(010)-oriented orthorhombic MgCdZnTe3 surface (Imm2), 11.2 Å film by HSE -> surface energy 0.28 J/m2
orthorhombic SrAuIn (Pnma) by TASK -> density of states within about 0.4 eV of the Fermi energy 0.400 states/eV per atom
Cs2MnSnTe4 (Fddd), (001) surface, 12.7 Å film by HSE -> max. atomic spin moment m_s 4.535 μ_B
orthorhombic Ca2Au4AgAl3 (C222), substitutional indium on the gold site (In(Au)) (site 2 of 3), 1 in 12 by r²SCAN -> density of states within about 0.4 eV of the Fermi energy 0.393 states/eV per atom
orthorhombic InAl2NP2 (Imm2) by SevenNet-0 (machine-learned potential) -> average volume per atom 18.7 Å³/atom
tetragonal V7Ge (I4/mmm) by TM -> density of states within about 0.2 eV of the Fermi energy 1.353 states/eV per atom
mcbirneyite (copper(II) orthovanadate), substitutional silicon on the vanadium site (Si(V)), 1 in 4 by r²SCAN -> cell length a 5.021 Å, length of lattice vector b 5.366 Å, lattice constant c 6.435 Å, mean distance between the dopant and its 4 nearest neighbours 1.642 Å, per-atom volume change ΔV/V_0 -3.287 %
monoclinic Ag2CdSiSe2Te2 (C2), substitutional zinc on the silver site (Zn(Ag)), 12.5% Zn by HSE -> calculated largest energy gap near the Fermi level 1.031 eV, calculated gap between the highest occupied and lowest unoccupied levels 0.000 eV